Simulation summary

formula & case & functional & remark & quadrupole coupling C_Q of ¹⁷O [MHz] \\
\hline
amorphous In-Ga-Zn oxide (In:Ga:Zn = 2:3:1) & O atom (bonded to 1 In, 1 Ga and 2 Zn; 3.98 Å from the defect) at an O vacancy holding one H (charge -1; as H on metal; the missing O was bonded to 1 In and 2 Ga; nearest metals Ga at 2.0 Å, In at 2.1 Å, Ga at 2.2 Å, Ga at 2.6 Å and Ga at 3.4 Å) & LAK on r²SCAN geometries & such values missed their lab check; a learned potential made the glass; it may ionize in a larger cell; metals trap two of the electrons, and in HSE06 such forms are almost never as stable as charge +1; the sign means little, as η is near 1 & -2.89 \\